Sr5SeS3Te (Cm, monoclinic) was studied in DFT (r2SCAN), where its theoretical density equals 4.064 g cm⁻³, its mean nearest-neighbor separation equals 3.015 Å, its lattice parameter a equals 13.89 Å, its lattice constant b equals 6.260 Å, its unit-cell parameter c equals 9.833 Å and its β (conventional cell) equals 134.9 °.
SrCa2As2 (P-3m1, trigonal) ((0001)-plane biaxial strain: -2.4%) was studied in DFT (PBEsol), where its E_strained − E_unstrained equals 7.876 meV per atom and its average in-plane stress (tensile positive) equals -1.806 GPa.
Ti4AgInN2 (P-6m2, hexagonal) was studied in PET-OMat-S (machine-learned potential), where its bulk modulus B_0 equals 131 GPa.
When unstrained SnS (orthorhombic, Pnma) is measured, the smallest direct gap is 1.3 eV (bulk). Within DFT (PBEsol), SnS (Pnma, orthorhombic) (+2.4% [001] uniaxial strain, lateral dimensions fixed) is found to have a calculated lowest direct band-gap energy E_dir of 0.764 eV.
Within rVV10, Mg2Zn3S2Se3 (R3m, rhombohedral) (remark: doubtful: it includes the strain energy of another functional's geometry) is found to have a heat of formation of -1.00 eV atom⁻¹.
Within HSE06+D3, GaBr2I (C2/m, monoclinic) is found to have a distance from bromine to the closest atom in its first coordination shell of 2.272 Å and a distance from bromine to the furthest atom in its first coordination sphere of 2.472 Å.
Cd3ZnS4 (P-43m) was studied in hybrid DFT (HSE06), where its calculated lowest direct band-gap energy E_dir equals 2.163 eV.
tetragonal MoGe2 (+1.6% [001] uniaxial strain, lateral dimensions fixed) was studied in DFT (r2SCAN), where its DOS within ~0.2 eV of E_F equals 0.191 states/eV per atom, its mean Fermi velocity ⟨v_F⟩ equals 4.095 10⁵ m/s, its E_strained − E_unstrained equals 4.400 meV per atom and its uniaxial stress (tension positive) equals 5.475 GPa.
Mg2SSe (R-3m, rhombohedral) was studied in hybrid DFT (HSE06), where its atomic volume equals 18.8 Å³/atom.
Sm2ZnAl (P4/mmm) was studied in PET-OMat-S (machine-learned potential), where its bulk modulus B_0 equals 55 GPa.
Within PBEsol+DMFT, Fe2Si (P-3m1, trigonal) (+2.25% shear deformation between [0001] and [11-20]) is found to have a maximum dynamically screened moment of a d shell in the paramagnetic state of 2.295 Bohr magnetons and a largest instantaneous d-electron local moment of 2.569 Bohr magnetons.
SrEuPt2Ge6 (Amm2, orthorhombic) was studied in DFT (r2SCAN), where its atomic volume equals 20.4 Å³/atom.